Formula & System & Method & Remark & Result \\
\hline
α-quartz silica & v_Si-Hᵢ pair, N↑ − N↓ equivalent to 2 μB at q = +1 and 1 μB at q = 0 & HSE06 & one vibration describes it poorly; from an extrapolated curve; such values missed their lab check & Huang–Rhys factor on the q = +1 potential energy surface, starting from the q = 0 structure 45 \\
α-alumina & point defect Ta_Al, N↑ − N↓ equivalent to 3 μB at q = -1 and 2 μB at q = -2 & DD-r2SCAN & one vibration describes it poorly; from an extrapolated curve; such values missed their lab check & Huang–Rhys factor on the q = -2 potential energy surface, starting from the q = -1 structure 48 \\